Computed values

crystal; symmetry; case; theory; result
rhombohedral In₄ScY₂La; R3̄m; In(Y)×, 32-atom cell; DFT-PBEsol; density of electronic states g(E) within roughly 0.4 eV on either side of the Fermi level 0.713 states/eV per atom
monoclinic VTi₃Ge₄Si₄; C2; Si(Ge)× (next to 3 Ge, 2 Si, 2 Ti and 3 V), 36-atom cell; HSE12; density of electronic states g(E) within roughly 0.4 eV on either side of the Fermi level 0.219 states/eV per atom
trigonal WTaS₂Se₂; P3m1; S(W)×, 24-atom cell; r²SCAN+D3(BJ); density of electronic states g(E) within roughly 0.4 eV on either side of the Fermi level 0.502 states/eV per atom
cubic VScF₆; Fm3̄m; Sc(V)×, 32-atom cell; DFT-PBEsol; "density of electronic states g(E) within roughly 0.4 eV on either side of the Fermi level 0.377 states/eV per atom; spin polarization around the Fermi energy 100 %; net spin magnetisation per cell 6 μ_B; maximum local spin moment 1.585 μ_B"